Q: What does DFT-PBEsol give for randomly placed Ge atoms on Rh sites in Rh (space group Fm-3m) (2.9 per 100 lattice sites)?
A: The root-mean-square displacement of the atoms from their lattice sites is 0.02 Å and the largest principal strain against the perfect crystal at equal volume (in any cell, uncertain by up to 2 points) is 0.2 %.

Task: estimate the DFT-PBEsol result for random substitution of aluminum by niobium in Al (space group Fm-3m, no. 225) (c = 12.0/100 per lattice site).
Answer: root-mean-square displacement of the atoms from their lattice sites 0.08 Å and largest principal strain against the perfect crystal at equal volume (in any cell, uncertain by up to 2 points) 0.9 %

Task: estimate the DFT-PBEsol result for random substitution of silicon by fluorine in TiSi2 (space group Fddd, no. 70) (concentration 4% on the silicon sublattice, 2.9 per 100 sites overall).
Answer: root-mean-square displacement of the atoms from their lattice sites 0.12 Å and largest principal strain against the perfect crystal at equal volume (in any cell, uncertain by up to 2 points) 0.5 %

Task: estimate the DFT-PBEsol result for randomly placed Pd atoms on Co sites in CoSi2 (space group Fm-3m) (12.1 per 100 lattice sites, or 36% of the Co sites).
Answer: root-mean-square displacement of the atoms from their lattice sites 0.12 Å and largest principal strain against the perfect crystal at equal volume (in any cell, uncertain by up to 2 points) 0.5 %

Task: estimate the DFT-PBEsol result for random substitution of aluminum by osmium in OsAl (space group Pm-3m, no. 221) (starting from ferromagnetic order, with defects on 12% of aluminum positions, or 6.1 out of 100 sites in the crystal) (remark: relaxed without spin).
Answer: root-mean-square displacement of the atoms from their lattice sites 0.08 Å and largest principal strain against the perfect crystal at equal volume (in any cell, uncertain by up to 2 points) 0.6 %

Task: estimate the DFT-PBEsol result for random substitution of tantalum by titanium in Ta (space group Im-3m, no. 229) (c = 12.0/100 per lattice site).
Answer: root-mean-square displacement of the atoms from their lattice sites 0.02 Å and largest principal strain against the perfect crystal at equal volume (in any cell, uncertain by up to 2 points) 0.4 %